1. Sr2ZrGeO6 [I4/m, #87]: PBE0 magnetic moment per atom 0.00 μB per atom